First-principles data

Within r2SCAN+rVV10, Bi_4 supported on non-terminated Ge(100) with a p(2×2) buckled-dimer structure (most stable isomer not lying flat on the surface) is found to have a shortest Bi-Bi distance in the cluster of 3.00 Å, a min. distance to a surface germanium atom of 2.72 Å, a net Bader charge of the cluster of 0.29 e, a net Hirshfeld spin moment of the cluster of 0.0 μ_B and an energy to detach the cluster from the support with its shape held frozen (positive if bound) of 5.84 eV.

supported Bi_4 on the bare CoSi2(111) surface terminated by the Si-Co-Si trilayer (most stable flat-lying geometry) was studied in r2SCAN+rVV10, where its shortest Bi-Bi distance in the cluster equals 3.17 Å, its min. distance to a surface cobalt atom equals 2.67 Å, its net Bader charge of the cluster equals 0.62 e, its net Hirshfeld spin moment of the cluster equals 0.0 μ_B and its energy to detach the cluster from the support with its shape held frozen (positive if bound) equals 9.90 eV.